{"compound": "gas-phase reaction GeCl₃NH₂ + NH₃ → GeCl₂(NH₂)₂ + HCl", "method": "r2SCAN-D4//ωB97X-D3(BJ)", "remark": "the same calculation in ωB97M-V missed its lab check on activation energies; the saddle lies below the separated products", "activation enthalpy at 298 K (from separated reactants, singlet path) [kJ/mol]": 21.5}
{"compound": "gas-phase reaction SiHCl₂N(CH₃)₂ + HCl → SiCl₃N(CH₃)₂ + H₂", "method": "CCSD(T)//ωB97X-D3(BJ)", "remark": "the same calculation in ωB97M-V missed its lab check on activation energies", "activation enthalpy at 298 K (from separated reactants, singlet path) [kJ/mol]": 159.1}
{"compound": "gas-phase protolysis Ni(EtCp)2 + N2H4 → Ni(NH2NH)(EtCp) + EtCpH", "system": "EtCpH: 1-ethylcyclopentadiene", "method": "r2SCAN-D4//ωB97X-D3(BJ)", "remark": "the same calculation in ωB97M-V missed its lab check on activation energies; the saddle lies below the separated products", "activation enthalpy at 298 K (from separated reactants, singlet path) [kJ/mol]": 79.8}
{"compound": "gas-phase reaction MoCl₂I₃ + HI → MoClI₄ + HCl", "method": "PW6B95-D3(BJ)//ωB97X-D3(BJ)", "remark": "the same calculation in ωB97M-V missed its lab check on activation energies", "activation enthalpy at 298 K (from separated reactants, doublet path) [kJ/mol]": 18.6}
{"compound": "gas-phase reaction VOCl₃ + CH₃OH → VO(CH₃O)Cl₂ + HCl", "method": "r2SCAN-D4//ωB97X-D3(BJ)", "remark": "the same calculation in ωB97M-V missed its lab check on activation energies", "activation enthalpy at 298 K (from separated reactants, singlet path) [kJ/mol]": 19.1}
{"compound": "gas-phase reaction Ti(CH₃)Cl₃ + CH₃OH → Ti(CH₃O)(CH₃)Cl₂ + HCl", "method": "PBE0-D3(BJ)//ωB97X-D3(BJ)", "remark": "the same calculation in ωB97M-V missed its lab check on activation energies", "activation enthalpy at 298 K (from separated reactants, singlet path) [kJ/mol]": 11.7}
{"compound": "reaction of NiCl₂ with Si₂Cl₆ to form Ni(SiCl₃)Cl and SiCl₄ in the gas phase", "method": "PBE0-D3(BJ)//ωB97X-D3(BJ)", "remark": "not checked against measurements; spin-contaminated", "activation enthalpy at 298 K (from separated reactants, singlet path) [kJ/mol]": 82.9}
{"compound": "the gas-phase protolysis Ru(dmpd)2 + N2H4 → Ru(NH2NH)(dmpd) + Hdmpd", "system": "Hdmpd: 2,4-dimethyl-1,3-pentadiene, dmpd: 2,4-dimethylpentadienyl", "method": "ωB97M-V//ωB97X-D3(BJ)", "remark": "this method missed its lab check on activation energies; the saddle lies below the separated products", "activation enthalpy at 298 K (from separated reactants, singlet path) [kJ/mol]": 71.2}